DFT results

PBEsol run on TiCu₂Si (space group P4/mmm, tetragonal) finished: calculated E_gap = 0.00 eV
HSE06 run on silver zinc phosphate (space group I4̄, tetragonal) finished: calculated E_gap = 3.81 eV